Computed values

* amorphous In-Zn oxide (In:Zn = 1:3), Zn atom (bonded to 4 O; 3.99 Å from the defect) (the lower in shift of 2 such) at an O vacancy with one H 3.9 Å away (charge -1; as H on metal; the missing O was bonded to 1 In and 3 Zn; the metals nearest to the vacant site are Zn at 1.5 Å, Zn at 1.7 Å, Zn at 1.8 Å, Zn at 2.6 Å and Zn at 2.9 Å): r2SCAN (remark: not checked against measurements; a learned potential made the glass; metals trap two of the electrons, and in HSE06 such forms are almost never as stable as charge +1; without the cell's charged background, about 0.2 eV higher per unit of positive charge; with the core hole its sign may differ) initial-state Zn 1s binding-energy shift (relative to its element's mean in the defect-free film) -0.14 eV, initial-state Zn 1s binding-energy shift (relative to the same atom without the defect) 0.09 eV
* amorphous In-Zn oxide (In:Zn = 1:5), Zn atom (bonded to 4 O; 2.27 Å from the defect) at interstitial H (charge -1; as a hydroxyl; nearest metals Zn at 2.3 Å, Zn at 2.3 Å, Zn at 2.5 Å, Zn at 2.5 Å and In at 2.6 Å): r2SCAN (remark: not checked against measurements; a learned potential made the glass; it may ionize in a larger cell; metals trap two of the electrons, and in HSE06 such forms are almost never as stable as charge +1; without the cell's charged background, about 0.2 eV higher per unit of positive charge; with the core hole its sign may differ) initial-state Zn 1s binding-energy shift (relative to its element's mean in the defect-free film) 0.25 eV, initial-state Zn 1s binding-energy shift (relative to the same atom without the defect) 0.29 eV
* amorphous In-Zn-O with In:Zn = 2:1, Zn atom (bonded to 4 O; 2.37 Å from the defect) at interstitial H (charge -1; as a hydroxyl; nearest metals Zn at 2.4 Å, Zn at 2.7 Å, Zn at 2.7 Å, In at 2.8 Å and In at 2.9 Å): r2SCAN (remark: not checked against measurements; a learned potential made the glass; it may ionize in a larger cell; metals trap two of the electrons, and in HSE06 such forms are almost never as stable as charge +1; includes a lasting rearrangement of the glass; without the cell's charged background, about 0.2 eV higher per unit of positive charge; with the core hole its sign may differ) initial-state Zn 1s binding-energy shift (relative to its element's mean in the defect-free film) 0.26 eV, initial-state Zn 1s binding-energy shift (relative to the same atom without the defect) -0.37 eV
* amorphous Ga-Zn-O with Ga:Zn = 1:2, Zn atom (bonded to 5 O; to 4 O without the defect; 2.52 Å from the defect) at an O vacancy holding two H (charge +2; as one H on metal and a hydroxyl; the missing O was bonded to 1 Ga and 3 Zn; nearest metals Ga at 1.7 Å, Zn at 2.3 Å, Zn at 2.8 Å, Zn at 3.0 Å and Zn at 3.4 Å): r2SCAN (remark: not checked against measurements; a learned potential made the glass; without the cell's charged background, about 0.2 eV higher per unit of positive charge; with the core hole its sign may differ) initial-state Zn 1s binding-energy shift (relative to its element's mean in the defect-free film) 0.01 eV, initial-state Zn 1s binding-energy shift (relative to the same atom without the defect) 0.57 eV
* amorphous Ga-Zn oxide (Ga:Zn = 1:1), Zn atom (with a share of the trapped electrons; neighbours O at 2.03, 2.08 and 2.09 Å; nearest metal Ga at 2.50 Å; 1.66 Å from the defect) at an O vacancy holding one H (charge -1; as H on metal; the missing O was bonded to 2 Ga and 1 Zn; nearest metals Zn at 1.7 Å, Ga at 1.7 Å, Ga at 2.1 Å, Zn at 3.4 Å and Ga at 3.5 Å): r2SCAN (remark: not checked against measurements; a learned potential made the glass; metals trap two of the electrons; without the cell's charged background, about 0.2 eV higher per unit of positive charge; with the core hole its sign may differ) initial-state Zn 1s binding-energy shift (relative to its element's mean in the defect-free film) 0.57 eV, initial-state Zn 1s binding-energy shift (relative to the same atom without the defect) 0.34 eV
* a-InGaZnO (In:Ga:Zn = 2:1:2), Zn atom (neighbours O at 2.03, 2.06, 2.19 and 2.50 Å; H at 1.57 Å; nearest metal Zn at 2.72 Å; 1.57 Å from the defect) at interstitial H (charge -1; as H on metal; nearest metals Zn at 1.6 Å, Ga at 2.9 Å, In at 3.0 Å, Zn at 3.0 Å and In at 3.5 Å): r2SCAN (remark: not checked against measurements; a learned potential made the glass; usually not the lowest form at this charge; without the cell's charged background, about 0.2 eV higher per unit of positive charge; with the core hole its sign may differ) initial-state Zn 1s binding-energy shift (relative to its element's mean in the defect-free film) 0.51 eV, initial-state Zn 1s binding-energy shift (relative to the same atom without the defect) -0.01 eV
* a-InGaZnO (In:Ga:Zn = 1:3:6), Zn atom (bonded to 4 O; to 5 O without the defect; 2.14 Å from the defect) at an O vacancy (charge +2; the missing O was bonded to 1 Ga and 3 Zn; nearest metals Ga at 2.0 Å, Zn at 2.1 Å, Zn at 2.7 Å, Zn at 2.8 Å and Ga at 3.4 Å): r2SCAN (remark: not checked against measurements; a learned potential made the glass; without the cell's charged background, about 0.2 eV higher per unit of positive charge; with the core hole its sign may differ) initial-state Zn 1s binding-energy shift (relative to its element's mean in the defect-free film) -0.11 eV, initial-state Zn 1s binding-energy shift (relative to the same atom without the defect) 0.28 eV
* amorphous Ga-Zn-O with Ga:Zn = 1:5, Zn atom (bonded to 4 O; 2.49 Å from the defect) at interstitial H (charge +1; as a hydroxyl; nearest metals Zn at 2.4 Å, Zn at 2.5 Å, Zn at 2.5 Å, Zn at 2.6 Å and Zn at 2.6 Å): r2SCAN (remark: not checked against measurements; a learned potential made the glass; without the cell's charged background, about 0.2 eV higher per unit of positive charge; with the core hole its sign may differ) initial-state Zn 1s binding-energy shift (relative to its element's mean in the defect-free film) -0.13 eV, initial-state Zn 1s binding-energy shift (relative to the same atom without the defect) 0.49 eV
* amorphous In-Zn-O with In:Zn = 1:2, Zn atom (bonded to 3 O; to 4 O without the defect; 3.34 Å from the defect) at an O vacancy (charge +2; the missing O was bonded to 4 Zn; nearest metals Zn at 2.0 Å, Zn at 2.4 Å, Zn at 2.8 Å, Zn at 2.8 Å and Zn at 3.1 Å): r2SCAN (remark: not checked against measurements; a learned potential made the glass; includes a lasting rearrangement of the glass; without the cell's charged background, about 0.2 eV higher per unit of positive charge; with the core hole its sign may differ) initial-state Zn 1s binding-energy shift (relative to its element's mean in the defect-free film) 0.65 eV, initial-state Zn 1s binding-energy shift (relative to the same atom without the defect) 0.71 eV
* a-InGaZnO (In:Ga:Zn = 3:2:1), Zn atom (neighbours O at 1.98, 2.01, 2.04, 2.12 and 2.22 Å; nearest metal In at 3.06 Å), defect-free, melt-quenched sample 6: r2SCAN (remark: not checked against measurements; a learned potential made the glass) initial-state Zn 1s binding-energy shift (relative to its element's mean in the defect-free film) -0.49 eV
* amorphous In-Ga-Zn oxide (In:Ga:Zn = 2:1:3), Zn atom (bonded to 4 O and 1 H; to 5 O without the defect; 1.78 Å from the defect) at an O vacancy with one H 2.6 Å away (charge -1; as H on metal; the missing O was bonded to 3 In and 1 Zn; the metals nearest to the vacant site are In at 1.8 Å, Zn at 2.3 Å, In at 2.3 Å, In at 2.6 Å and Zn at 2.8 Å): r2SCAN (remark: not checked against measurements; a learned potential made the glass; it may ionize in a larger cell; metals trap two of the electrons, and in HSE06 such forms are almost never as stable as charge +1; without the cell's charged background, about 0.2 eV higher per unit of positive charge; with the core hole its sign may differ) initial-state Zn 1s binding-energy shift (relative to its element's mean in the defect-free film) 0.30 eV, initial-state Zn 1s binding-energy shift (relative to the same atom without the defect) 0.50 eV
* a-InGaZnO (In:Ga:Zn = 1:1:4), Zn atom (bonded to 4 O; 3.60 Å from the defect) at an O vacancy holding two H (charge +2; as one H on metal and a hydroxyl; the missing O was bonded to 1 In, 1 Ga and 2 Zn; nearest metals Ga at 1.9 Å, Zn at 2.0 Å, In at 2.6 Å, Ga at 3.3 Å and Zn at 3.5 Å): r2SCAN (remark: not checked against measurements; a learned potential made the glass; the structure isn't a minimum in HSE06; without the cell's charged background, about 0.2 eV higher per unit of positive charge; with the core hole its sign may differ) initial-state Zn 1s binding-energy shift (relative to its element's mean in the defect-free film) 0.72 eV, initial-state Zn 1s binding-energy shift (relative to the same atom without the defect) 0.17 eV
* a-InGaZnO (In:Ga:Zn = 1:2:1), Zn atom (bonded to 4 O; 3.78 Å from the defect) at interstitial H (charge -1; as H on metal; nearest metals Ga at 1.6 Å, Ga at 1.8 Å, Ga at 2.8 Å, In at 3.0 Å and Ga at 3.2 Å): r2SCAN (remark: not checked against measurements; a learned potential made the glass; usually not the lowest form at this charge; without the cell's charged background, about 0.2 eV higher per unit of positive charge; with the core hole its sign may differ) initial-state Zn 1s binding-energy shift (relative to its element's mean in the defect-free film) 0.03 eV, initial-state Zn 1s binding-energy shift (relative to the same atom without the defect) 0.01 eV
* amorphous In-Zn-O with In:Zn = 1:1, Zn atom (bonded to 4 O; 2.49 Å from the defect) at interstitial H (charge +1; as a hydroxyl; nearest metals Zn at 2.5 Å, Zn at 2.5 Å, Zn at 2.5 Å, In at 2.7 Å and In at 2.8 Å): r2SCAN (remark: not checked against measurements; a learned potential made the glass; includes a lasting rearrangement of the glass; without the cell's charged background, about 0.2 eV higher per unit of positive charge; with the core hole its sign may differ) initial-state Zn 1s binding-energy shift (relative to its element's mean in the defect-free film) 0.03 eV, initial-state Zn 1s binding-energy shift (relative to the same atom without the defect) 0.14 eV